First-principles data

rev-vdW-DF2 gives the reaction I2* → 2 I* on Ni-terminated δ-Ni2Si(100) (axes b < a < c) (remark: the saddle is mainly another motion than the bond's breaking; a reactant or product has no intact minimum) a r‡(I–I), breaking bond of 2.97 angstrom, a magnitude of the imaginary frequency at the transition state in the rigid-slab approximation of 13 1/cm and a q_ads(TS), net Bader charge of -0.26 e.